{"compound": "the gas-phase reaction MeCpH → cyclo[C(CH2)CH2CHCHCH] + H", "system": "MeCpH: 1-methylcyclopentadiene", "method": "ωB97M(2)//PBE0-D3(BJ)", "remark": "not checked against measurements", "molar enthalpy of reaction at 298 K [kJ/mol]": 346.3}
{"compound": "amorphous indium gallium oxide (1:5 In:Ga) with one O replaced by Cl", "system": "at an O site originally bonded to Ga at 1.85 Å, Ga at 1.86 Å, In at 2.18 Å, Fermi level at the conduction band minimum, against ½Cl2 and ½O2", "method": "HSE06 (relaxed in HSE06)", "remark": "a learned potential made the glass; not checked against measurements; one site in one model", "energy of formation for charge state +1 [eV]": 2.42}
{"compound": "isolated neutral Si–Xe atom pair", "system": "lowest electronic state found, head-on collision, by centre-of-mass energy", "method": "scalar-relativistic PBE0", "remark": "not checked against measurements", "internuclear separation at closest approach for E = 1 eV [Å]": 2.276, "internuclear separation at closest approach for E = 3 eV [Å]": 2.041, "internuclear separation at closest approach for E = 10 eV [Å]": 1.743, "internuclear separation at closest approach for E = 30 eV [Å]": 1.451, "internuclear separation at closest approach for E = 100 eV [Å]": 1.106, "internuclear separation at closest approach for E = 300 eV [Å]": 0.816}
{"compound": "additional scandium atom in the amorphous SiO₂ matrix", "system": "Fermi level at mid-gap", "method": "HSE06 on r2SCAN geometries", "remark": "not checked against measurements; a learned potential made the glass", "stable charge state q [e]": 1}
{"compound": "Cl_Mo defect 5.0 Å beneath the Si-terminated surface of tetragonal MoSi₂(112)", "system": "Cl relaxes off the site", "method": "r2SCAN+rVV10 on rescaled rev-vdW-DF2 geometries", "remark": "the same calculation in rev-vdW-DF2 missed its lab check on pure metals", "incorporation energy of Cl in place of Mo (Cl supplied by gaseous HCl minus ½ H₂, displaced atom going to crystalline Mo) [eV]": 7.14}
{"compound": "SiH₃ on acac-precovered Ru(0001) (1.9 acac/nm²)", "system": "1.59 nm² cell, acac: acetylacetonate", "method": "optB88-vdW//rev-vdW-DF2", "remark": "the same calculation in rev-vdW-DF2 missed its lab check on clean surfaces; a bond is so stretched that an adsorbate may be little more than its pieces", "reaction energy of formation from gaseous SiH₄ and gaseous H₂ [eV]": -2.17}
{"compound": "amorphous In-Ga-Zn-O (In:Ga:Zn = 5:1:3)", "system": "O atom (bonded to 3 In; to 3 In and 1 Zn without the defect; 2.19 Å from the defect) at an O vacancy (charge +2; the missing O was bonded to 3 In; nearest metals In at 2.1 Å, In at 2.4 Å, In at 2.5 Å, Ga at 3.1 Å and Zn at 3.5 Å)", "method": "LAK on r2SCAN geometries", "remark": "such values missed their lab check; a learned potential made the glass", "¹⁷O QCC (C_Q) [MHz]": 6.00}
{"compound": "the reaction CHCC* → CH* + C2* on Co/Si-terminated CoSi2(110)", "method": "rev-vdW-DF2", "remark": "this method missed its lab check", "activation barrier relative to the adsorbed reactant [eV]": 1.64}
{"compound": "Y-doped wurtzite AlN with Y on 16.7% of cation sites, filling adjacent (0001) planes one after another", "system": "stress-free, Al40Y8N48 cell, uniform polarization reversal through the layered hexagonal structure", "method": "HSE06 on r2SCAN+rVV10 geometries", "calculated band gap (at the transition state) [eV]": 3.64}
{"compound": "non-crystalline Al₂O₃ with 7.2 surface OH groups per square nanometer", "system": "MoCl5 adsorbed on a full inhibitor layer of HCOOH (bound by HCOOH + OH* → CHO2* + H2O; 4.5 per nm²), 1.11 nm² cell", "method": "rev-vdW-DF2//r2SCAN+rVV10", "remark": "not checked against measurements; one patch of a glass that a learned potential made; the slab has a lower form", "adsorption energy of the intact molecule, negative when bound [eV]": -1.20}
{"compound": "monoclinic zirconium oxide", "space_group": "P2₁/c, #14", "system": "Ru_{Zr} center, net spin 3 μB at charge +1 and 2 μB at charge 0", "method": "HSE06 hybrid DFT", "remark": "such energies were too low in their lab check", "vertical emission energy for radiative electron capture at charge state +1 [eV]": 2.53, "vertical electron photoionization energy of the defect in charge state 0 [eV]": 4.20}
{"compound": "beta-trisilicon tetranitride", "system": "Ge_{Si}-V_{Si} complex, charge -2, on the N site with 3 Si at 1.73 Å, atom: Ge with 4 N at 1.80 to 1.88 Å, part of the defect", "method": "r2SCAN meta-GGA", "ground-state Bader charge of Ge [e]": 2.14}
{"compound": "OH-terminated α-cristobalite SiO₂(101) bearing 4.9 single Si–OH groups per square nanometer", "system": "N atom (in H2MgN; bonded to 2 H and Mg) of the adsorbed product of the step O-Mg(C5H5)* + NH3 → O-Mg(NH2)* + CpH (earlier: MgCp2 binds at O-H and loses Cp as CpH), coverage 0.61 per nm²", "method": "PBEsol ΔSCF on r2SCAN+rVV10 geometries", "remark": "its lab check passed, but had no case like this; the product may have lower forms", "N 1s binding energy (referenced to the vacuum level of the adsorbate-free surface, calibrated to one measured line) [eV]": 402.44}
{"compound": "chromium substituting for gallium at the 180-degree domain wall on (101̄0) in wurtzite GaN", "system": "the zigzag inversion boundary IDB*, charge 0, one defect per 99 Å² of wall", "method": "r2SCAN+rVV10", "remark": "not checked against measurements", "energy of attraction between the defect and the domain wall (negative if they repel) [eV]": 0.266, "abs(E_domain 1 − E_domain 2) of the defect [eV]": 0.000}
{"compound": "diamond cubic Si", "space_group": "Fd-3m", "system": "N on Si's site, charge 0, C3v symmetry", "method": "RPBE at r2SCAN's lattice", "average N–Si bond length (3 bonds of the defect N, 64-site supercell, single k-point) [Å]": 1.874}
{"compound": "isolated neutral Se–Zr atom pair", "system": "lowest electronic state found, the interaction energy over the bare nuclei's repulsion", "method": "scalar-relativistic r2SCAN", "remark": "not checked against measurements", "screening function Φ(R = 0.7 Å)": 0.0233, "screening function Φ(R = 0.8 Å)": 0.0163, "screening function Φ(R = 0.9 Å)": 0.0118}